Formula & Space group & System & experiment & Functional & Remark & Result \\
\hline
ZnSnS2 & P4mm & - & - & rev-vdW-DF2 & - & density 4.565 g/cm^3; ⟨d$_{NN}$⟩ 2.509 angstrom; unit-cell parameter a 4.817 angstrom; average distance from the Zn site to its 4 nearest neighbors 2.414 angstrom \\
rock salt GeS & Fm-3m & at 2 GPa & GeS (alpha-SnS type, Pnma) at ambient pressure: bulk modulus 40.7 GPa & GGA-PBEsol & - & compression modulus 81 GPa \\
Pt$_{5}$Te$_{4}$ & P2$_{1}$/c & - & - & optB88-vdW & doubtful: it includes the strain energy of another functional's geometry & E$_{f}$ -0.1 eV/atom \\
Ge$_{2}$Si & P3m1 & +1.5% biaxial strain in the (0001) plane & - & Tersoff (force field) & - & total energy per atom referenced to zero strain 5.801 meV atom⁻¹; average in-plane stress (tensile positive) 2.786 GPa \\
ordered Hf$_{0.2}$Zr$_{0.8}$O$_{2}$ & I4/m & +1.5% biaxial strain in the (100) plane, other dimensions held & - & SevenNet-l3i5 (machine-learned potential) & - & total energy per atom referenced to zero strain 9.037 meV atom⁻¹; average in-plane stress (tensile positive) 8.399 GPa \\
Fe5Co2Ni3 & P2/m & +2% uniaxial strain along [010] & - & PET-OMat-S (machine-learned potential) & - & volume 11 Å³ per atom \\
ordered Mg$_{0.5}$Zn$_{0.5}$O & P-4m2 & - & - & AM05 & - & volume 12 Å³ per atom \\
ZnGaInO$_{4}$ & R3m & - & - & GGA-PBEsol & without LO-TO splitting & highest optical phonon frequency at Γ 625 1/cm \\
ordered AlSb$_{0.5}$As$_{0.5}$ & P-4m2 & - & - & GGA-PBEsol & - & transverse wave speed c$_{T}$ in a polycrystalline solid 2.880 km s⁻¹; elastic Debye temperature θ$_{D}$ 322.1 K \\
GaAl3B2N6 & Cm & - & - & rev-vdW-DF2 & - & E$_{f}$ -0.9 eV/atom \\
ordered W$_{0.75}$Mo$_{0.25}$Se$_{2}$ & P-6m2 & - & - & LDA & - & calculated minimum direct band gap 1.346 eV \\
Mg3ZnO4 & C2/m & -1.2% biaxial strain in the (001) plane & - & WC & - & calculated bandgap energy 3.4 eV \\
In$_{2}$F & P-3m1 & - & - & SevenNet-0 (machine-learned potential) & - & volume 24 Å³ per atom \\
ordered CdS$_{0.25}$Se$_{0.5}$Te$_{0.25}$ & Pm & -0.75% uniaxial strain along [010] & - & GGA-PBE & - & calculated bandgap energy 0.2 eV \\
ordered W$_{0.5}$Mo$_{0.5}$Se$_{1.5}$Te$_{0.5}$ & P3m1 & - & - & SCAN & - & calculated bandgap energy 0.8 eV \\
GaAlPSb & P3m1 & +3.38% shear strain between [1-100] and [0001] & - & MACE-MPA-0 (machine-learned potential) & - & total energy per atom referenced to zero strain 2.682 meV atom⁻¹; shear stress σ$_{s}$ 0.992 GPa \\